First-principles data

NbTaC$_{2}$ in P$\bar{6}$m2, No. 187 was studied in PET-OMAD-S (machine-learned potential), where its VRH shear modulus G equals 77.12 GPa and its E$_{VRH}$ equals 209.0 GPa. Within DFT (PBEsol), ScInN$_{2}$ in P3m1, No. 156 (lattice parameters set to InAlN$_{2}$ values) is found to have a VRH shear modulus G of 28.33 GPa, an E$_{VRH}$ of 81.87 GPa, a single-crystal elastic constant C11 of 307.2 GPa, a single-crystal elastic constant C12 of 234.3 GPa and a single-crystal elastic constant C13 of 214.0 GPa. Within PET-MAD-S 1.6 (machine-learned potential), Zn$_{4}$SO$_{7}$ in F$\bar{4}$3m, No. 216 is found to have a VRH shear modulus G of 33.47 GPa, an E$_{VRH}$ of 93.09 GPa, a single-crystal elastic constant C11 of 162.6 GPa, a single-crystal elastic constant C12 of 131.3 GPa, a single-crystal elastic constant C44 of 55.45 GPa and a polycrystalline Poisson's ratio ν (Hill average) of 0.391. PbZrBa$_{2}$O$_{6}$ in P4/mmm, No. 123 was studied in SevenNet-l3i5 (machine-learned potential), where its VRH shear modulus G equals 71.80 GPa, its E$_{VRH}$ equals 182.5 GPa, its single-crystal elastic constant C11 equals 229.9 GPa, its single-crystal elastic constant C12 equals 95.12 GPa, its single-crystal elastic constant C13 equals 75.98 GPa and its single-crystal elastic constant C33 equals 240.6 GPa. MgTeO$_{4}$ in Cmcm, No. 63 was studied in DFT (PBEsol), where its VRH shear modulus G equals 32.58 GPa, its E$_{VRH}$ equals 81.87 GPa, its polycrystalline Poisson's ratio ν (Hill average) equals 0.257, its polycrystalline P-wave velocity equals 4.698 km/s, its aggregate shear-wave velocity V$_{S}$ equals 2.689 km/s and its θ$_{D}$^el equals 375.8 K. Within PET-OMat-S (machine-learned potential), Al$_{2}$Cu$_{5}$Ag in R$\bar{3}$m, No. 166 is found to have a VRH shear modulus G of 30.77 GPa, an E$_{VRH}$ of 85.31 GPa, a single-crystal elastic constant C11 of 212.1 GPa, a single-crystal elastic constant C12 of 91.89 GPa, a single-crystal elastic constant C13 of 74.14 GPa and a single-crystal elastic constant C33 of 218.5 GPa. GaInSc$_{2}$O$_{6}$ in P$\bar{6}$m2, No. 187 was studied in SevenNet-0 (machine-learned potential), where its VRH shear modulus G equals 60.85 GPa, its E$_{VRH}$ equals 162.4 GPa, its single-crystal elastic constant C11 equals 252.6 GPa, its single-crystal elastic constant C12 equals 152.2 GPa, its single-crystal elastic constant C13 equals 113.8 GPa and its single-crystal elastic constant C33 equals 217.2 GPa. Within PET-MAD-S 1.6 (machine-learned potential), Ni$_{2}$SO in P4/mmm, No. 123 is found to have a VRH shear modulus G of 53.29 GPa, an E$_{VRH}$ of 144.5 GPa, a single-crystal elastic constant C11 of 230.5 GPa, a single-crystal elastic constant C12 of 141.2 GPa, a single-crystal elastic constant C13 of 114.9 GPa and a single-crystal elastic constant C33 of 298.5 GPa. Zn4HgTe5 in Imm2 was studied in PET-MAD-S 1.6+D3(BJ) (machine-learned potential), where its VRH shear modulus G equals 21.33 GPa, its E$_{VRH}$ equals 55.68 GPa, its polycrystalline Poisson's ratio ν (Hill average) equals 0.305, its polycrystalline P-wave velocity equals 3.487 km/s, its aggregate shear-wave velocity V$_{S}$ equals 1.847 km/s and its θ$_{D}$^el equals 199.6 K. Within DFT (PBE), In$_{2}$PAs in R3m, No. 160 is found to have a VRH shear modulus G of 27.86 GPa, an E$_{VRH}$ of 71.20 GPa, a total energy with respect to the P3m1 structure of -8.06 meV per atom, a polycrystalline Poisson's ratio ν (Hill average) of 0.278, an estimated Vickers hardness (empirical correlation) of 4.206 GPa and a polycrystalline P-wave velocity of 4.268 km/s. HfMoPt8 in P-1 was studied in PET-MAD-S 1.6 (machine-learned potential), where its VRH shear modulus G equals 88.12 GPa and its E$_{VRH}$ equals 232.2 GPa. Zn2SeTe in P-4m2 was studied in DFT (PBEsol), where its VRH shear modulus G equals 25.69 GPa, its E$_{VRH}$ equals 66.96 GPa, its single-crystal elastic constant C11 equals 98.25 GPa, its single-crystal elastic constant C12 equals 27.35 GPa and its single-crystal elastic constant C13 equals 45.72 GPa. Li6LaYSb4 in P2/m was studied in SevenNet-0+D3(BJ) (machine-learned potential), where its VRH shear modulus G equals 21.18 GPa and its E$_{VRH}$ equals 55.67 GPa. Within EAM (force field), face-centered cubic palladium is found to have a VRH shear modulus G of 49.38 GPa, an E$_{VRH}$ of 136.6 GPa, a single-crystal elastic constant C11 of 232.8 GPa, a single-crystal elastic constant C12 of 175.7 GPa and a single-crystal elastic constant C44 of 71.31 GPa. In the lab, it shows a shear modulus of 43 GPa (polycrystal, 298 K, coarse-grained, ultrasonic), a Young's modulus of 121 GPa, a C11 of 227.1 GPa (single crystal, 300 K), a C12 of 176 GPa (fcc, 298 K) and a C44 of 71.7 GPa (single crystal). NbTa$_{2}$VC$_{4}$ in Pmm2, No. 25 was studied in DFT (PBEsol), where its VRH shear modulus G equals 224.7 GPa, its E$_{VRH}$ equals 548.4 GPa, its polycrystalline Poisson's ratio ν (Hill average) equals 0.221, its polycrystalline P-wave velocity equals 7.569 km/s, its aggregate shear-wave velocity V$_{S}$ equals 4.532 km/s and its θ$_{D}$^el equals 681.6 K. SnCa$_{4}$As in I4mm, No. 107 was studied in MACE-MPA-0 (machine-learned potential), where its VRH shear modulus G equals 21.59 GPa, its E$_{VRH}$ equals 53.85 GPa, its single-crystal elastic constant C11 equals 49.69 GPa, its single-crystal elastic constant C12 equals 25.41 GPa, its single-crystal elastic constant C13 equals 21.75 GPa and its single-crystal elastic constant C33 equals 90.47 GPa. Within SevenNet-0+D3(BJ) (machine-learned potential), Bi3SbS6 in R3m is found to have a VRH shear modulus G of 14.55 GPa, an E$_{VRH}$ of 38.59 GPa, a single-crystal elastic constant C11 of 68.99 GPa, a single-crystal elastic constant C12 of 31.78 GPa, a single-crystal elastic constant C13 of 24.98 GPa and a single-crystal elastic constant C33 of 43.55 GPa. Within DFT (PBE), Ag$_{2}$KPS$_{4}$ in I$\bar{4}$2m, No. 121 is found to have a VRH shear modulus G of 13.02 GPa, an E$_{VRH}$ of 34.96 GPa, a single-crystal elastic constant C11 of 61.76 GPa, a single-crystal elastic constant C12 of 43.50 GPa and a single-crystal elastic constant C13 of 30.94 GPa. indium zinc sulfide (ZnIn$_{2}$S$_{4}$) in Fd$\bar{3}$m, No. 227 (lattice parameters set to NiIn$_{2}$S$_{4}$ values) was studied in DFT (PBEsol), where its VRH shear modulus G equals 30.42 GPa, its E$_{VRH}$ equals 82.99 GPa, its single-crystal elastic constant C11 equals 124.5 GPa, its single-crystal elastic constant C12 equals 90.57 GPa and its single-crystal elastic constant C44 equals 44.94 GPa. Ag in Fm-3m was studied in EAM (force field), where its VRH shear modulus G equals 29.82 GPa, its E$_{VRH}$ equals 81.66 GPa, its single-crystal elastic constant C11 equals 124.7 GPa, its single-crystal elastic constant C12 equals 93.76 GPa and its single-crystal elastic constant C44 equals 46.21 GPa. When Ag (Fm-3m) is measured, the shear modulus is 30.3 GPa (293 K, isotropic aggregate), the Young's modulus is 76 GPa (fcc), the C11 is 120 GPa (fcc, single crystal, 298 K), the C12 is 93.67 GPa (fcc, single crystal, 300 K) and the C44 is 45.5 GPa (cubic, single crystal, 298 K, adiabatic). Within GFN1-xTB (tight binding), In2GaAl3P6 in P3m1 is found to have a VRH shear modulus G of 31.83 GPa, an E$_{VRH}$ of 82.96 GPa, a single-crystal elastic constant C11 of 114.5 GPa, a single-crystal elastic constant C12 of 50.10 GPa, a single-crystal elastic constant C13 of 40.01 GPa and a single-crystal elastic constant C33 of 144.3 GPa. Al$_{4}$Ru$_{8}$Nb$_{3}$Ti in R$\bar{3}$m, No. 166 was studied in PET-OMat-S (machine-learned potential), where its VRH shear modulus G equals 105.5 GPa, its E$_{VRH}$ equals 272.7 GPa, its single-crystal elastic constant C11 equals 358.3 GPa, its single-crystal elastic constant C12 equals 147.9 GPa, its single-crystal elastic constant C13 equals 149.7 GPa and its single-crystal elastic constant C33 equals 357.7 GPa. Within MACE-MPA-0 (machine-learned potential), Ba2AlTaO6 in P4/mmm is found to have a VRH shear modulus G of 96.42 GPa, an E$_{VRH}$ of 237.7 GPa, a single-crystal elastic constant C11 of 284.6 GPa, a single-crystal elastic constant C12 of 96.76 GPa, a single-crystal elastic constant C13 of 100.2 GPa and a single-crystal elastic constant C33 of 191.3 GPa. Within DFT (PBEsol), Al$_{8}$SrBa in Cmmm, No. 65 (remark: doubtful) is found to have a VRH shear modulus G of 44.94 GPa, an E$_{VRH}$ of 105.9 GPa, a polycrystalline Poisson's ratio ν (Hill average) of 0.179, a polycrystalline P-wave velocity of 5.917 km/s, an aggregate shear-wave velocity V$_{S}$ of 3.701 km/s and a θ$_{D}$^el of 431.1 K. Within PET-OMat-S (machine-learned potential), NiCoRu in P3m1, No. 156 is found to have a VRH shear modulus G of 111.6 GPa, an E$_{VRH}$ of 282.6 GPa, a single-crystal elastic constant C11 of 390.8 GPa, a single-crystal elastic constant C12 of 143.3 GPa, a single-crystal elastic constant C13 of 94.69 GPa and a single-crystal elastic constant C33 of 372.2 GPa. Hg$_{2}$STe in P3m1, No. 156 was studied in PET-MAD-S 1.6 (machine-learned potential), where its VRH shear modulus G equals 13.41 GPa, its E$_{VRH}$ equals 36.46 GPa, its single-crystal elastic constant C11 equals 60.27 GPa, its single-crystal elastic constant C12 equals 35.04 GPa, its single-crystal elastic constant C13 equals 30.29 GPa and its single-crystal elastic constant C33 equals 78.21 GPa. ZrHfS$_{4}$ in P2$_{1}$/m, No. 11 was studied in DFT (PBEsol), where its VRH shear modulus G equals 41.14 GPa, its E$_{VRH}$ equals 105.8 GPa, its polycrystalline Poisson's ratio ν (Hill average) equals 0.287, its polycrystalline P-wave velocity equals 4.932 km/s and its aggregate shear-wave velocity V$_{S}$ equals 2.697 km/s. Within rigid-ion Morse (force field), fluorite-type stannic oxide (lattice parameters set to ZrO$_{2}$ values) is found to have a VRH shear modulus G of 93.35 GPa, an E$_{VRH}$ of 245.2 GPa, a single-crystal elastic constant C11 of 594.1 GPa, a single-crystal elastic constant C12 of 31.02 GPa and a single-crystal elastic constant C44 of 34.61 GPa. In experiments on unstrained SnO2 (P42/mnm), the shear modulus is 101.7 GPa and the Young's modulus is 233 GPa. NiPtMg$_{4}$Li$_{2}$ in R$\bar{3}$m, No. 166 was studied in PET-OMat-S (machine-learned potential), where its VRH shear modulus G equals 31.49 GPa, its E$_{VRH}$ equals 80.71 GPa, its single-crystal elastic constant C11 equals 113.2 GPa, its single-crystal elastic constant C12 equals 41.65 GPa, its single-crystal elastic constant C13 equals 30.47 GPa and its single-crystal elastic constant C33 equals 122.7 GPa. Within MACE-MPA-0 (machine-learned potential), In₃AlGaP₅ in #8 is found to have a VRH shear modulus G of 35.41 GPa and an E$_{VRH}$ of 92.31 GPa. Within SevenNet-l3i5 (machine-learned potential), HfGeZr$_{2}$S$_{8}$ in P$\bar{4}$2m, No. 111 is found to have a VRH shear modulus G of 21.43 GPa, an E$_{VRH}$ of 59.67 GPa, a single-crystal elastic constant C11 of 139.0 GPa, a single-crystal elastic constant C12 of 72.17 GPa, a single-crystal elastic constant C13 of 70.66 GPa and a single-crystal elastic constant C33 of 126.8 GPa. Within SevenNet-l3i5 (machine-learned potential), SnCuAg$_{2}$ in Pmm2, No. 25 is found to have a VRH shear modulus G of 13.31 GPa and an E$_{VRH}$ of 37.99 GPa.